Calculated properties

tetradymite (Bi<sub>2</sub>Te<sub>2</sub>S)
functional: r²SCAN+rVV10 with HSE06 band edges
Fermi-level limit for hole doping measured upward from the top of the valence band: -0.01 eV
n-type pinning energy below the conduction band minimum: -0.25 eV

Li2CN2 in I4/mmm
functional: r²SCAN with HSE06 band edges
Fermi-level limit for hole doping measured upward from the top of the valence band: 1.43 eV
n-type pinning energy below the conduction band minimum: -0.01 eV